DFT results

Calculations on the point defect Ru(Nb) in 2H-NbSe2 in P63/mmc (1 in 8) with r2SCAN+D3(BJ) (remark: doubtful) yield a substitution energy of 0.93 eV.
Calculations on the point defect Sb(Cd) in Cd1 Cr2 S4 in I41/amd (1 in 4) with r2SCAN+rVV10 (remark: doubtful: it includes the strain energy of another functional's geometry) yield a substitution energy of 2.69 eV.
With r²SCAN, we obtain for the point defect C(N) (site 2 of 3) in α-P3N5 in C2/c (1 in 20) a substitution energy of 3.60 eV.
Calculations on the point defect W(Hf) in Hf1 Mo1 N6 Nb4 in R3 (1 in 4) with r2SCAN+SOC (remark: doubtful: it includes the strain energy of another functional's geometry) yield a substitution energy of 3.67 eV.
With PET-MAD-S 1.6 (machine-learned potential), we obtain for the point defect Si(Sb) (site 3 of 4) in ordered In0.6Al0.4As0.2Sb0.8 in C2 (1 in 12) a substitution energy of 1.11 eV.
With r²SCAN, we obtain for the point defect I(Te) in Be1 Te4 Zn3 in P-43m (1 in 16) a substitution energy of 1.86 eV.
With MACE-MPA-0 (machine-learned potential), we obtain for Er substituting for Y in YB6 in Pm-3m (1 in 4) a substitution energy of 0.25 eV.
Calculations on the point defect Fe(V) (site 1 of 3) in C3 Ta2 Ti1 V3 in P3m1 (1 in 12) with WC (remark: doubtful: it includes the strain energy of another functional's geometry) yield a substitution energy of 0.87 eV.
With HSE, we obtain for the point defect Sn(Sb) in ordered InAs0.2Sb0.8 in I-4 (1 in 12) (remark: doubtful) a substitution energy of 1.19 eV.
With HSE, we obtain for the point defect In(Ge) in Ga1 Ge1 Mn1 in P4/nmm (1 in 8) a substitution energy of 0.29 eV.
With vdW-DF-cx, we obtain for the point defect Cd(Al) in Al2 Ru1 in I4/mmm (1 in 32) a substitution energy of 1.97 eV.
With r²SCAN, we obtain for the point defect Ge(P) (site 1 of 2) in As1 Ga6 P5 in P31m (1 in 15) (remark: doubtful) a substitution energy of 1.76 eV.